compound  space group  theory  avg. 1NN shell distance (Pb site) [angstrom]
GePb₄C  Cm, monoclinic  r²SCAN  2.880